Calculated properties

| formula | space group | case | theory | near-Fermi-level density of states (DOS, window half-width ≈ 0.4 eV) [states/eV per atom] |
|---|---|---|---|---|
| monoclinic Ag₂GaS₃ | No. 9 | As incorporated on the S sublattice (As_S) (site 3 of 3), on 1 of 24 sublattice sites | PBEsol | 0.498 |